| compound | case | method | remark | C_Q(¹¹⁵In) [MHz] | electric-field-gradient (EFG) asymmetry η |
|---|---|---|---|---|---|
| glassy InGaZnO4 | In atom (with a share of the trapped electrons; neighbours O at 2.10, 2.12, 2.18 and 2.34 Å; nearest metal In at 2.93 Å; 1.58 Å from the defect) at an O vacancy holding one H (charge -1; as H on metal; the missing O was bonded to 2 In, 1 Ga and 1 Zn; nearest metals In at 1.6 Å, In at 2.0 Å, Zn at 2.2 Å, Ga at 3.3 Å and Ga at 3.4 Å) | LAK on r²SCAN geometries | such values missed their lab check, which had only other elements; a learned potential made the glass; metals trap two of the electrons, and in HSE06 such forms are almost never as stable as charge +1 | 249 | 0.25 |